First-principles data

Calculations on Be4CuO4F [#156] with r2SCAN+U yield a κ_L along a at 300 K (BTE, r2SCAN+U) of 83.20 W/(m·K), a κ_lat,b (300 K, BTE, r²SCAN+U) of 83.20 W/(m·K), a c-axis lattice thermal conductivity at 300 K from the Boltzmann transport equation with r2SCAN+U of 17.07 W/(m·K), a largest eigenvalue of κ_lat (r2SCAN+U, phonon BTE, T = 300 K) of 83.20 W/(m·K), a phonon mean free path at 50% cumulative lattice thermal conductivity at 300 K (BTE, r2SCAN+U) of 38.5 nm and an orientation-averaged κ_ph at 300 K with all elements monoisotopic (Boltzmann transport, r2SCAN with a Hubbard U correction) of 62.07 W/(m·K). Experiment gives CaMnO3 (Pnma) a thermal conductivity of 3.5 W/(m K) (orthorhombic perovskite, undoped, approximate). Calculations on CaMnO3 [Pnma] with r2SCAN+U (remark: without scattering by spins) yield a κ_L along a at 300 K (BTE, r2SCAN+U) of 8.97 W/(m·K), a κ_lat,b (300 K, BTE, r²SCAN+U) of 8.88 W/(m·K), a c-axis lattice thermal conductivity at 300 K from the Boltzmann transport equation with r2SCAN+U of 8.45 W/(m·K), a largest eigenvalue of κ_lat (r2SCAN+U, phonon BTE, T = 300 K) of 8.97 W/(m·K) and an orientation-averaged κ_ph at 300 K with all elements monoisotopic (Boltzmann transport, r2SCAN with a Hubbard U correction) of 8.82 W/(m·K).